## water attack on the Ge-H bond of the Ge(SiH3)3-H cluster (model for SiGe), aided by H3PO4, in aqueous solution, 3 additional explicit water molecules, 1 M etchant, direct pathway without adduct formation
PBE0-D3(BJ)/SMD//B3LYP-D4 results
remark: this method missed its lab check
Gibbs energy of the reactant complex relative to the separated reactants (25 °C): 31.7 kJ/mol
Gibbs energy of the transition state relative to the separated reactants (Ge-O forms, Ge-H breaks and H transfer, 25 °C): 147.5 kJ/mol
Gibbs energy of the product complex relative to the separated reactants (25 °C): 42.9 kJ/mol

## the aqueous cleavage of the Si-Si bond of Si(OH)2-Si on an edge of a ten-atom cage cut from silicon and capped with H, as on a (100) face (a cluster model of silicon) by F⁻ with NH4⁺, 3 further explicit waters, etchant at 1 mol/L, its parts already together, associative path
ωB97M-V/SMD//B3LYP-D4 results
remark: this method missed its lab check
Gibbs energy of the reactant complex relative to the separated reactants (25 °C): 10.2 kJ/mol
Gibbs energy of the first transition state relative to the separated reactants (Si-F forms, 25 °C): 33.2 kJ/mol
Gibbs energy of the first intermediate relative to the separated reactants (adduct, 25 °C): 21.6 kJ/mol
Gibbs energy of the second transition state relative to the separated reactants (Si-Si breaks, 25 °C): 27.8 kJ/mol
Gibbs energy of the second intermediate relative to the separated reactants (with the bond broken and a new group on the center, 25 °C): 11.0 kJ/mol
Gibbs energy of the third transition state relative to the separated reactants (H transfer, 25 °C): 23.9 kJ/mol

## Si–O bond cleavage in water of the SiON model cluster Si(NH2)2(OH)–OSiH3 by F⁻ accompanied by NH4⁺, extra explicit H2O: 3, etchant: 1 mol/L, preassociated, mechanism: associative
PBE0-D3(BJ)/SMD//B3LYP-D4 results
remark: this method missed its lab check
Gibbs energy of the reactant complex relative to the separated reactants (25 °C): 9.5 kJ/mol
Gibbs energy of the first transition state relative to the separated reactants (Si-O forms and H transfer, 25 °C): 59.7 kJ/mol
Gibbs energy of the first intermediate relative to the separated reactants (adduct, 25 °C): 0.6 kJ/mol
Gibbs energy of the second transition state relative to the separated reactants (H transfer, 25 °C): 25.5 kJ/mol
Gibbs energy of the second intermediate relative to the separated reactants (adduct, 25 °C): -7.7 kJ/mol
Gibbs energy of the third transition state relative to the separated reactants (Si-F forms, 25 °C): 29.8 kJ/mol

## the aqueous oxidation of the Si-As bond of SiH2(OH)-AsH2 (a cluster model of arsenic-doped silicon) by H2O2 with HF, 3 further explicit waters, etchant at 1 mol/L, its parts already together, multistep oxidation
r²SCAN-D4/SMD//B3LYP-D4 results
remark: this method missed its lab check
Gibbs energy of the reactant complex relative to the separated reactants (25 °C): 14.1 kJ/mol
Gibbs energy of the intermediate relative to the separated reactants (adduct, 25 °C): 49.2 kJ/mol
Gibbs energy of the second transition state relative to the separated reactants (As-O forms, Si-As breaks, O-O breaks and 2 H transfers, 25 °C): 45.8 kJ/mol
Gibbs energy of the product complex relative to the separated reactants (25 °C): -374.0 kJ/mol

## Zn-O bond cleavage in Zn(OH)(H2O)2-OGa(OH)2(H2O) (a cluster model for In, Ga, Zn or Sn oxides such as IGZO or ITO) by aqueous HCl, 3 more waters included explicitly, 1 mol dm⁻³ etchant with its components already associated, metal first takes up the new ligand
ωB97M-V/C-PCM//B3LYP-D4 results
remark: this method missed its lab check; includes the metal's uptake of water; the metal may hold too few waters; forms with a further bridge, which can be much lower, were left out
Gibbs energy of the reactant complex relative to the separated reactants (25 °C): -92.5 kJ/mol
Gibbs energy of the first transition state relative to the separated reactants (Zn-Cl forms, 25 °C): -72.4 kJ/mol

## the aqueous cleavage of the Ta-O bond of TaO(OH)2-OTaO(OH)2 (a cluster model of Ta2O5) by H2PO4⁻, 3 further explicit waters, etchant at 1 mol/L, a path on which the metal first binds the new group
r²SCAN-D4/SMD//B3LYP-D4 results
remark: this method missed its lab check; includes the metal's uptake of water; the metal may hold too few waters; forms with a further bridge, which can be much lower, were left out
Gibbs energy of the reactant complex relative to the separated reactants (25 °C): -85.4 kJ/mol
Gibbs energy of the first transition state relative to the separated reactants (Ta-O forms, 25 °C): -67.1 kJ/mol
Gibbs energy of the first intermediate relative to the separated reactants (with the bond whole and a new group other than water on the metal, 25 °C): -117.4 kJ/mol
Gibbs energy of the second transition state relative to the separated reactants (H transfer, 25 °C): -100.5 kJ/mol
Gibbs energy of the second intermediate relative to the separated reactants (with the bond whole and a new group other than water on the metal, 25 °C): -99.7 kJ/mol
Gibbs energy of the third transition state relative to the separated reactants (Ta-O breaks, 25 °C): -66.5 kJ/mol

## aqueous-phase reaction of H3PO4 with the cyclic silicon nitride cluster SiF2NH(SiH2NH) that breaks the Si–N bond of SiF2-NH, with 3 extra explicit water molecules and 1 M etchant, via an associative route
ωB97M-V/C-PCM//B3LYP-D4 results
remark: this method missed its lab check
Gibbs energy of the reactant complex relative to the separated reactants (25 °C): 27.8 kJ/mol
Gibbs energy of the first intermediate relative to the separated reactants (adduct, 25 °C): 21.7 kJ/mol
Gibbs energy of the second transition state relative to the separated reactants (2 H transfers, 25 °C): 29.3 kJ/mol
Gibbs energy of the second intermediate relative to the separated reactants (adduct, 25 °C): -56.7 kJ/mol
Gibbs energy of the third transition state relative to the separated reactants (H transfer, 25 °C): -32.6 kJ/mol
Gibbs energy of the third intermediate relative to the separated reactants (adduct, 25 °C): -31.5 kJ/mol

## the aqueous oxidation of the Ge-H bond of GeH2(SiH3)-H (a cluster model of SiGe) by ClO⁻, 3 further explicit waters, etchant at 1 mol/L, one-step oxidation
DLPNO-CCSD(T)/CBS//B3LYP-D4 plus ωB97M-V/SMD solvation results
remark: this method missed its lab check
Gibbs energy of the reactant complex relative to the separated reactants (25 °C): 32.3 kJ/mol
Gibbs energy of the transition state relative to the separated reactants (Ge-O forms, H-O forms, Ge-H breaks and O-Cl breaks, 25 °C): 120.5 kJ/mol
Gibbs energy of the product complex relative to the separated reactants (25 °C): -311.7 kJ/mol

## Si-H bond oxidation by ClO⁻ in water, with the Si(OSiH3)(SiH3)2-H cluster representing silicon's native oxide, 3 additional explicit water molecules, 1 M etchant, stepwise oxidation
ωB97M-V/C-PCM//B3LYP-D4 results
remark: this method missed its lab check
Gibbs energy of the reactant complex relative to the separated reactants (25 °C): 24.4 kJ/mol
Gibbs energy of the intermediate relative to the separated reactants (adduct, 25 °C): 16.9 kJ/mol
Gibbs energy of the second transition state relative to the separated reactants (H-O forms, Si-H breaks and O-Cl breaks, 25 °C): 61.9 kJ/mol
Gibbs energy of the product complex relative to the separated reactants (25 °C): -395.2 kJ/mol

## Sc-O bond scission by aqueous HF2⁻ in Sc(OH)2(H2O)-OSi(OH)3 (a model cluster for Sc silicate), 3 additional explicit water molecules, 1 M etchant, pathway in which the metal first binds the incoming group
ωB97M-V/SMD//B3LYP-D4 results
remark: this method missed its lab check; includes the metal's uptake of water; the metal may hold too few waters; forms with a further bridge, which can be much lower, were left out
Gibbs energy of the reactant complex relative to the separated reactants (25 °C): -69.1 kJ/mol
Gibbs energy of the first transition state relative to the separated reactants (Sc-F forms, 25 °C): -48.4 kJ/mol
Gibbs energy of the first intermediate relative to the separated reactants (with the bond whole and a new group other than water on the metal, 25 °C): -95.6 kJ/mol
Gibbs energy of the second transition state relative to the separated reactants (Sc-F forms, 25 °C): -61.9 kJ/mol
Gibbs energy of the second intermediate relative to the separated reactants (with the bond whole and a new group other than water on the metal, 25 °C): -116.0 kJ/mol
Gibbs energy of the third transition state relative to the separated reactants (2 H transfers, 25 °C): -87.4 kJ/mol

## Ge–N bond breaking by OH⁻(aq) in the GeF3-NHGe(OH)3 cluster model of an oxidized Ge nitride surface, with 3 extra explicit water molecules and 1 M etchant, via an associative route
r²SCAN-D4/SMD//B3LYP-D4 results
remark: this method missed its lab check
Gibbs energy of the reactant complex relative to the separated reactants (25 °C): -16.5 kJ/mol
Gibbs energy of the first intermediate relative to the separated reactants (adduct, 25 °C): -52.8 kJ/mol
Gibbs energy of the second intermediate relative to the separated reactants (adduct, 25 °C): -111.9 kJ/mol
Gibbs energy of the third intermediate relative to the separated reactants (adduct, 25 °C): -92.2 kJ/mol
Gibbs energy of the fourth transition state relative to the separated reactants (2 H transfers, 25 °C): -87.7 kJ/mol
Gibbs energy of the fourth intermediate relative to the separated reactants (adduct, 25 °C): -137.6 kJ/mol

## HCl attack on an Al(NH2)2(NH3)-NHAl(NH2)2(NH3) cluster representing AlN with Al–N bond rupture in aqueous medium, extra explicit H2O: 3, etchant: 1 mol/L, preassociated, pathway: direct, no adduct
ωB97M-V/C-PCM//B3LYP-D4 results
remark: this method missed its lab check; includes the metal's uptake of water; the metal may hold too few waters; forms with a further bridge, which can be much lower, were left out
Gibbs energy of the reactant complex relative to the separated reactants (25 °C): -309.7 kJ/mol
Gibbs energy of the transition state relative to the separated reactants (Al-Cl forms and Al-N breaks, 25 °C): -203.9 kJ/mol
Gibbs energy of the product complex relative to the separated reactants (25 °C): -268.0 kJ/mol

## H3PO4 attack on a Si(OSiH3)(OH)2-OSiH3 cluster representing SiO2 with Si–O bond rupture in aqueous medium, with 6 extra explicit water molecules and 1 M etchant, via an associative route
ωB97M-V/SMD//B3LYP-D4 results
remark: this method missed its lab check
Gibbs energy of the reactant complex relative to the separated reactants (25 °C): 22.0 kJ/mol
Gibbs energy of the first transition state relative to the separated reactants (Si-O forms, 25 °C): 67.3 kJ/mol
Gibbs energy of the first intermediate relative to the separated reactants (adduct, 25 °C): 57.0 kJ/mol
Gibbs energy of the second transition state relative to the separated reactants (H transfer, 25 °C): 67.0 kJ/mol
Gibbs energy of the second intermediate relative to the separated reactants (adduct, 25 °C): 62.5 kJ/mol
Gibbs energy of the third transition state relative to the separated reactants (Si-O breaks, 25 °C): 71.6 kJ/mol

## NH4⁺-assisted cleavage by F⁻ of the Si–Ge bond in a SiH2(OH)-GeH3 cluster representing SiGe in water, extra explicit H2O: 3, etchant: 1 mol/L, preassociated, mechanism: associative
ωB97M-V/C-PCM//B3LYP-D4 results
remark: this method missed its lab check
Gibbs energy of the reactant complex relative to the separated reactants (25 °C): 19.1 kJ/mol
Gibbs energy of the first transition state relative to the separated reactants (Si-F forms, 25 °C): 39.7 kJ/mol
Gibbs energy of the first intermediate relative to the separated reactants (adduct, 25 °C): 28.3 kJ/mol
Gibbs energy of the second transition state relative to the separated reactants (Si-Ge breaks, 25 °C): 32.1 kJ/mol
Gibbs energy of the second intermediate relative to the separated reactants (with the bond broken and a new group on the center, 25 °C): 19.2 kJ/mol
Gibbs energy of the third transition state relative to the separated reactants (H transfer, 25 °C): 18.9 kJ/mol

## HF attack on an In(OH)2(H2O)-PH2 cluster representing InP with In–P bond rupture in aqueous medium, 6 additional explicit water molecules, 1 M etchant, pathway in which the metal first binds the incoming group
LC-ωPBE-D3(BJ)/SMD//B3LYP-D4 results
remark: this method missed its lab check; includes the metal's uptake of water; the metal may hold too few waters
Gibbs energy of the reactant complex relative to the separated reactants (25 °C): -33.3 kJ/mol
Gibbs energy of the first transition state relative to the separated reactants (H transfer, 25 °C): 26.9 kJ/mol
Gibbs energy of the first intermediate relative to the separated reactants (with the bond whole and no new group other than water on the metal, 25 °C): -4.4 kJ/mol
Gibbs energy of the second transition state relative to the separated reactants (In-F forms and In-O breaks, 25 °C): 21.4 kJ/mol
Gibbs energy of the second intermediate relative to the separated reactants (with the bond whole and a new group other than water on the metal, 25 °C): -18.6 kJ/mol
Gibbs energy of the product complex relative to the separated reactants (25 °C): -17.2 kJ/mol

## the aqueous cleavage of the W-N bond of WO2(OH)-NHWO2OH (a cluster model of the oxidised surface of a nitride of W) by H2O2 (keeping its O-O bond), 3 further explicit waters, etchant at 1 mol/L, a path on which the metal first binds the new group
ωB97M-V/C-PCM//B3LYP-D4 results
remark: this method missed its lab check; includes the metal's uptake of water; the metal may hold too few waters; forms with a further bridge, which can be much lower, were left out
Gibbs energy of the reactant complex relative to the separated reactants (25 °C): -51.7 kJ/mol
Gibbs energy of the first transition state relative to the separated reactants (W-O forms, 25 °C): -60.0 kJ/mol
Gibbs energy of the intermediate relative to the separated reactants (with the bond whole and a new group other than water on the metal, 25 °C): -72.5 kJ/mol
Gibbs energy of the second transition state relative to the separated reactants (W-N breaks, 25 °C): -37.5 kJ/mol
Gibbs energy of the product complex relative to the separated reactants (25 °C): -139.1 kJ/mol

## HF attack on a Si(OH)2F-OSi(OH)3 cluster representing SiO2 with Si–O bond rupture in aqueous medium, with 6 extra explicit water molecules and 1 M etchant, via an associative route
r²SCAN-D4/SMD//B3LYP-D4 results
remark: this method missed its lab check
Gibbs energy of the reactant complex relative to the separated reactants (25 °C): -2.4 kJ/mol
Gibbs energy of the first transition state relative to the separated reactants (Si-F forms, 25 °C): 21.4 kJ/mol
Gibbs energy of the first intermediate relative to the separated reactants (adduct, 25 °C): -1.7 kJ/mol
Gibbs energy of the second transition state relative to the separated reactants (H transfer, 25 °C): 21.2 kJ/mol
Gibbs energy of the second intermediate relative to the separated reactants (adduct, 25 °C): 23.8 kJ/mol
Gibbs energy of the third transition state relative to the separated reactants (Si-O breaks, 25 °C): 26.8 kJ/mol

## the aqueous cleavage of the Si-O bond of SiF3-OAl(OH)3⁻ (a cluster model of a silicate of Al) by HF2⁻, 3 further explicit waters, etchant at 1 mol/L, associative path
LC-ωPBE-D3(BJ)/SMD//B3LYP-D4 results
remark: this method missed its lab check; continuum solvation is poor at so high a charge; includes the metal's uptake of water; the metal may hold too few waters; forms with a further bridge, which can be much lower, were left out
Gibbs energy of the reactant complex relative to the separated reactants (25 °C): 23.8 kJ/mol
Gibbs energy of the first transition state relative to the separated reactants (Si-F forms, 25 °C): 41.1 kJ/mol
Gibbs energy of the first intermediate relative to the separated reactants (adduct, 25 °C): 3.6 kJ/mol
Gibbs energy of the second transition state relative to the separated reactants (Si-O forms and H transfer, 25 °C): 30.4 kJ/mol
Gibbs energy of the second intermediate relative to the separated reactants (adduct, 25 °C): 2.8 kJ/mol
Gibbs energy of the third transition state relative to the separated reactants (H transfer, 25 °C): 7.3 kJ/mol

## the aqueous cleavage of the Sn-O bond of Sn(OH)3-OZn(OH)(H2O)2 (a cluster model of an oxide of In, Ga, Zn or Sn, such as IGZO or ITO) by HF2⁻, 3 further explicit waters, etchant at 1 mol/L, a path on which the metal first binds the new group
PBE0-D3(BJ)/SMD//B3LYP-D4 results
remark: this method missed its lab check; includes the metal's uptake of water; the metal may hold too few waters; forms with a further bridge, which can be much lower, were left out
Gibbs energy of the reactant complex relative to the separated reactants (25 °C): -88.7 kJ/mol
Gibbs energy of the first transition state relative to the separated reactants (Sn-F forms, 25 °C): -50.0 kJ/mol

## breaking of the Zr-O bond by H3PO4(aq) in zirconium silicate modeled as the cluster Zr(OSiH3)2(OH)-OSiH3, 3 additional explicit water molecules, 1 M etchant, pathway in which the metal first binds the incoming group
LC-ωPBE-D3(BJ)/SMD//B3LYP-D4 results
remark: this method missed its lab check; includes the metal's uptake of water; the metal may hold too few waters; forms with a further bridge, which can be much lower, were left out
Gibbs energy of the reactant complex relative to the separated reactants (25 °C): -48.7 kJ/mol
Gibbs energy of the first transition state relative to the separated reactants (Zr-O forms, 25 °C): -12.7 kJ/mol
Gibbs energy of the first intermediate relative to the separated reactants (with the bond whole and a new group other than water on the metal, 25 °C): -72.5 kJ/mol
Gibbs energy of the second intermediate relative to the separated reactants (with the bond whole and a new group other than water on the metal, 25 °C): -47.3 kJ/mol
Gibbs energy of the third transition state relative to the separated reactants (Zr-O breaks, 25 °C): -18.8 kJ/mol
Gibbs energy of the product complex relative to the separated reactants (25 °C): -43.4 kJ/mol

## aqueous-phase rupture of the Ge–Si linkage in Ge(OH)3-SiH3, a cluster mimicking SiGe, by HF2⁻ in the presence of NH4⁺, extra explicit H2O: 3, etchant: 1 mol/L, preassociated, mechanism: associative
LC-ωPBE-D3(BJ)/SMD//B3LYP-D4 results
remark: this method missed its lab check
Gibbs energy of the reactant complex relative to the separated reactants (25 °C): 12.7 kJ/mol
Gibbs energy of the first transition state relative to the separated reactants (Ge-F forms, 25 °C): 45.5 kJ/mol
Gibbs energy of the intermediate relative to the separated reactants (adduct, 25 °C): 36.4 kJ/mol
Gibbs energy of the second transition state relative to the separated reactants (Ge-Si breaks and 2 H transfers, 25 °C): 175.9 kJ/mol
Gibbs energy of the product complex relative to the separated reactants (25 °C): 13.4 kJ/mol

## Si–Ge oxidation by HO2⁻(aq) in SiGe modeled as the Si(OH)2F-GeH3 cluster, 3 additional explicit water molecules, 1 M etchant, stepwise oxidation
ωB97M-V/C-PCM//B3LYP-D4 results
remark: this method missed its lab check
Gibbs energy of the reactant complex relative to the separated reactants (25 °C): -28.8 kJ/mol
Gibbs energy of the intermediate relative to the separated reactants (adduct, 25 °C): -39.1 kJ/mol
Gibbs energy of the second transition state relative to the separated reactants (Ge-O forms, Si-Ge breaks and O-O breaks, 25 °C): -5.0 kJ/mol
Gibbs energy of the product complex relative to the separated reactants (25 °C): -485.1 kJ/mol

## aqueous cleavage of the Si-Si bond of Si(OH)F-Si on an edge of a ten-atom cage cut from silicon and capped with H, as on a (100) face (a cluster model of silicon) by acid hydrolysis with H3O⁺, with 3 extra explicit water molecules and 1 M etchant, via an associative route
LC-ωPBE-D3(BJ)/SMD//B3LYP-D4 results
remark: this method missed its lab check; probably too high, as the hydronium must stay beside the bond
Gibbs energy of the reactant complex relative to the separated reactants (25 °C): 28.9 kJ/mol
Gibbs energy of the first transition state relative to the separated reactants (Si-O forms, 25 °C): 71.1 kJ/mol
Gibbs energy of the first intermediate relative to the separated reactants (adduct, 25 °C): 61.1 kJ/mol
Gibbs energy of the second intermediate relative to the separated reactants (adduct, 25 °C): 101.1 kJ/mol
Gibbs energy of the third transition state relative to the separated reactants (Si-Si breaks, 25 °C): 141.2 kJ/mol
Gibbs energy of the third intermediate relative to the separated reactants (with the bond broken and a new group on the center, 25 °C): 132.8 kJ/mol

## aqueous cleavage of the In-O bond of In(OH)2(H2O)-OGa(OH)2(H2O) (a cluster model of an oxide of In, Ga, Zn or Sn, such as IGZO or ITO) by F⁻, 3 additional explicit water molecules, 1 M etchant, pathway in which the metal first binds the incoming group
r²SCAN-D4/SMD//B3LYP-D4 results
remark: this method missed its lab check; includes the metal's uptake of water; the metal may hold too few waters; forms with a further bridge, which can be much lower, were left out
Gibbs energy of the reactant complex relative to the separated reactants (25 °C): -45.8 kJ/mol
Gibbs energy of the first transition state relative to the separated reactants (In-F forms, 25 °C): -19.4 kJ/mol
Gibbs energy of the product complex relative to the separated reactants (25 °C): -38.4 kJ/mol